Calculated properties

According to r²SCAN, rhodium aluminide (space group Pm3̄m) has a mean net Bader charge per Rh atom of -2.15 e and a mean net Bader charge per Al atom of 2.15 e.